| crystal | space group | functional | result |
|---|---|---|---|
| lanthanum nickel rhenium oxide (La5NiRe3O16) | P-1 | r2SCAN+U | Ni magnetic moment 1.69 μ_B |
| Ba5AgZn2 | I4/mcm | DFT-r2SCAN | E_form -0.14 eV/atom |
| potassium sodium manganese oxide (KNaMnO2) | Cccm | r2SCAN+U shifted to the HSE06 gap | calculated onset energy in excess of the band gap Eg 0.12 eV; direct absorption edge (α = 10 μm⁻¹) 5.01 eV; direct optical absorption coefficient α at λ = 589 nm 0.00 per μm; limiting efficiency of a 0.5-micrometre-thick solar cell based on the direct absorption spectrum 7.2 % |
| Zr6MnAl2 intermetallic | P-62m | DFT-r2SCAN | B0 88 GPa |
| VGa12Al6 | R-3 | DFT-r2SCAN | imaginary part of the interband dielectric function at 0.5 eV 111; imaginary part of the interband dielectric function at 0.75 eV 85; imaginary part of the interband dielectric function at 1 eV 83; imaginary part of the interband dielectric function at 1.25 eV 78; imaginary part of the interband dielectric function at 1.5 eV 64; imaginary part of the interband dielectric function at 2 eV 44 |
| ScMn2Al intermetallic | P4mm | DFT-r2SCAN | magnetic moment 0.00 μ_B/atom |
| zirconium nitride (Zr4N3) | C2/m | DFT-r2SCAN | B0 211 GPa |
| francium potassium tin sulfide (FrKSnS3) | C2/m | r2SCAN+rVV10 | principal EFG component Vzz at the Fr site 11.3 ×10²¹ V/m²; Fr quadrupolar asymmetry parameter ηQ 0.06; principal EFG component Vzz at the K site -0.80 ×10²¹ V/m²; K quadrupolar asymmetry parameter ηQ 0.75; K quadrupolar coupling constant CQ (absolute value) 1.16 MHz; highest zero-field quadrupole resonance frequency of the K nuclei 0.634 MHz |
| copper indium zirconium selenide (CuInZrSe3) | P21/m | DFT-r2SCAN | principal EFG component Vzz at the Cu site 1.81 ×10²¹ V/m²; Cu quadrupolar asymmetry parameter ηQ 0.02; Cu quadrupolar coupling constant CQ (absolute value) 9.61 MHz; highest zero-field quadrupole resonance frequency of the Cu nuclei 4.80 MHz; principal EFG component Vzz at the In site 2.60 ×10²¹ V/m²; In quadrupolar asymmetry parameter ηQ 0.31 |
| rubidium hexachlorotechnetate(IV) (Rb2TcCl6) | Fm-3m | r2SCAN+rVV10 | average volume per atom 26.7 A^3/atom |
| copper vanadium telluride (CuV4Te8) | F-43m | r2SCAN+rVV10 | logarithmic derivative of the magnetic moment with respect to volume 0.57; bulk modulus (K) 55.2 GPa |
| MgNi4Sn6 intermetallic | I-42m | DFT-r2SCAN | wavelength of the reflectance dip 480 nm; reflectance at the dip minimum 51 % |